Computed values

Compound, System, Method, Remark, ⁶⁷Zn quadrupolar coupling constant C_Q [MHz]
amorphous InGaZnO₄, "Zn atom (bonded to 3 O and 1 H; to 4 O without the defect; 1.68 Å from the defect) at interstitial H (charge -1; as H on metal; nearest metals Zn at 1.7 Å, Zn at 1.7 Å, In at 2.6 Å, Ga at 3.3 Å and Zn at 3.3 Å)", HSE06 on r2SCAN geometries, such values missed their lab check; a learned potential made the glass; usually not the lowest form at this charge, -11.1